DFT results

La4CoAl (space group P21/m); DFT (r2SCAN); μ_Al -0.04 μB
monoclinic Ca$_2$Pd$_3$Sb$_2$ (space group C2/m); DFT (r2SCAN); average Bader volume of Ca 14.1 Å3; average Bader volume of Pd 22.8 Å3; average Bader volume of Sb 27.9 Å3
orthorhombic Cs$_2$MgSiS$_4$ (space group Fddd); r2SCAN+rVV10; electric field gradient V$_{zz}$ at Cs 9.79 ×10²¹ V/m²; Cs quadrupolar asymmetry parameter η$_Q$ 0.63; Cs NQCC (absolute value) 0.812 MHz; highest Cs NQR frequency 0.167 MHz; electric field gradient V$_{zz}$ at Mg -1.03 ×10²¹ V/m²; Mg quadrupolar asymmetry parameter η$_Q$ 0.18
tetragonal Sr$_2$CuTe$_2$F$_2$ (space group P$\bar{4}$m2); DFT (r2SCAN); small-sphere absorption in water over the 400–700 nm range 2.4 μm²/μm³; small-sphere absorption in water over the 700–1350 nm range 21 μm²/μm³
orthorhombic Rb$_2$KPuO$_5$ (space group Immm); DFT (r2SCAN); hull distance 0.0 meV per atom; cohesive energy of the solid 4.44 eV per atom; density 5.14 g/cc; formation enthalpy with spin-orbit coupling -2.309 eV per atom
orthorhombic InNb$_4$Te$_8$ (space group Imm2); r2SCAN+rVV10; net μ$_{spin}$ (SOC) 0.99 μB per formula unit
tetragonal Ni$_2$PtCu$_5$ (space group I4/mmm); DFT (r2SCAN); Ni 3d PDOS per atom integrated over occupied states 8.9; normalized first moment of the occupied Ni 3d projected density of states about E$_F$ -1.39 eV; Pt 5d PDOS per atom integrated over occupied states 9.3; normalized first moment of the occupied Pt 5d projected density of states about E$_F$ -3.26 eV; Cu 3d PDOS per atom integrated over occupied states 9.8; normalized first moment of the occupied Cu 3d projected density of states about E$_F$ -2.70 eV
tetragonal BaRhGa (space group P4/nmm); r2SCAN+rVV10; Ba 5p PDOS per atom integrated over occupied states 5.9; normalized first moment of the occupied Ba 5p projected density of states about E$_F$ -13.91 eV; Rh 4d PDOS per atom integrated over occupied states 8.5; normalized first moment of the occupied Rh 4d projected density of states about E$_F$ -2.36 eV; Ga 4s PDOS per atom integrated over occupied states 1.4; normalized first moment of the occupied Ga 4s projected density of states about E$_F$ -6.27 eV
monoclinic Zn$_2$Sn$_2$AsP$_3$ (space group C2); DFT (r2SCAN); barycentre of the filled part of the As 4s band referenced to the valence band edge E$_v$ -10.78 eV; As 4p PDOS per atom integrated over occupied states 4.0; barycentre of the filled part of the As 4p band referenced to the valence band edge E$_v$ -2.70 eV; P 3p PDOS per atom integrated over occupied states 4.1; barycentre of the filled part of the P 3p band referenced to the valence band edge E$_v$ -3.01 eV
monoclinic RbTl$_2$TaBr$_8$ (space group P2/m); r2SCAN+rVV10; electron DOS effective mass 3.0 m₀; 300 K effective density of conduction-band states N$_C$ 1.3e+20 per cm³; energy separation between the two lowest conduction bands 0.07 eV; effective hole mass 1.1 m₀; m*$_{DOS}$,h 2.7 m₀; effective density of states in the valence band at room temperature 1.1e+20 per cm³
hexagonal La$_7$Ge$_3$ (space group P6$_3$mc); DFT (r2SCAN); La 5d partial density of states at the Fermi level per eV per La atom 0.50; La 4f partial density of states at the Fermi level per eV per La atom 0.043; Ge 4s partial density of states at the Fermi level per eV per Ge atom 0.007; Ge 4p partial density of states at the Fermi level per eV per Ge atom 0.083
cubic Sr$_4$SiP$_4$ (space group P$\bar{4}$3n); r2SCAN+rVV10; compression modulus 55 GPa
monoclinic LiTlHgTe$_2$ (space group C2/m); r2SCAN+rVV10; barycentre of the filled part of the Te 5s band referenced to the valence band edge E$_v$ -10.62 eV; Te 5p PDOS per atom integrated over occupied states 4.8; barycentre of the filled part of the Te 5p band referenced to the valence band edge E$_v$ -1.79 eV
monoclinic Cs$_2$SbHCl$_6$ (space group Cm); hybrid DFT (HSE06); theoretical band gap E$_g$ 3.9 eV
orthorhombic LiMn$_3$F$_7$ (space group Cmcm); r2SCAN+U; d$_{NN}$(Li–F) 1.98 angstrom; d$_{NN}$(Mn–F) 2.14 angstrom
tetragonal Mn$_5$Si$_3$ (space group I4/mcm); DFT (r2SCAN); formation energy -0.3 eV per atom; vs experiment: Mn5Si3 (D88, P63/mcm): formation enthalpy = -48 kcal/mol (298 K)
triclinic BaCaZr$_8$(PO$_4$)$_{12}$ (space group P$\bar{1}$); DFT (r2SCAN); splitting of the top two valence bands 0.00 eV
rhombohedral ZnSbF$_6$ (space group R$\bar{3}$); DFT (r2SCAN); visible light transmission (VLT) through a 10 nm film 99 %; width of the hyperbolic region 0.13 eV; mean ε2 over 800–2500 nm (interband only, no Drude term) 0.00
monoclinic Sc$_2$Se$_2$S (space group C2/m); DFT (r2SCAN); C44 40.7 GPa; C55 33.3 GPa; C66 42.8 GPa; C15 -1.8 GPa; C25 6.2 GPa; C35 -1.6 GPa
monoclinic C$_{12}$H$_{11}$BrO$_2$ (space group P2$_1$); r2SCAN+rVV10 shifted to the HSE06 gap; threshold energy for direct absorption of 1 per micrometer 4.56 eV; theoretical absorption onset relative to the band gap 0.24 eV; threshold energy for direct absorption of 10 per micrometer 4.75 eV; linear absorption coefficient (direct transitions, 589 nm) 0.00 per μm; limiting efficiency of a 0.5-micrometre-thick solar cell based on the direct absorption spectrum 0.0 %
monoclinic CoC$_4$O$_4$·6H$_2$O (space group P2$_1$/c); r2SCAN+U+rVV10; μ_Co 2.64 μB
IrAgZn6 (space group Pmm2); DFT (r2SCAN); formation energy -0.1 eV per atom
NH4AgMoS4 (space group I-4); r2SCAN+rVV10; electron effective mass in the ab plane 1.9 m₀; electron effective mass along c 2.8 m₀
TaRu5Si4 (space group P4/mmm); DFT (r2SCAN); rigidity modulus 99.3 GPa; Young's modulus 266 GPa; negative ratio of transverse to axial strain 0.34; density 10.2 g/cc; bulk modulus of elasticity 276 GPa; universal anisotropy index (5G_V/G$_R$ + K$_V$/K$_R$ − 6) 0.82